{"compound": "Cu2Ni5V", "space_group": "I4/mmm", "system": "+1.2% biaxial strain in the (001) plane", "method": "LDA", "N(E) within ~0.2 eV of E_F [states/eV per atom]": 0.677}